First-principles data

Ta₂Zr₄Si₃C₂ (C2, #5) | PBEsol | density of states within about 0.4 eV of the Fermi level: 0.433 states/eV per atom | shear modulus (Hill average): 48.36 GPa | Young's modulus (Hill average): 129.1 GPa | energy of mixing from Zr4Ta2C5 and Zr4Ta2Si5 in the C2/m structure: 195.6 meV/atom | Poisson's ratio (Hill average): 0.335 | longitudinal speed of sound in a polycrystal: 5.051 km/s
LiMnF4 (P21/c), (010) surface, 7.0 Å film | LDA+U | calculated band gap: 2.22 eV
intermetallic Au₅Ag₄ (I4/mmm, #139), Hg_Au defect (next to 4 Ag and 8 Au), 1 out of 15 | PET-OMat-S (machine-learned potential) | substitution energy: 0.26 eV
Sn₂Pb₄SeTe₅ (P3m1, #156) | HSE06 | calculated widest gap near the Fermi level: 0.808 eV | calculated gap between filled and empty levels: 0.808 eV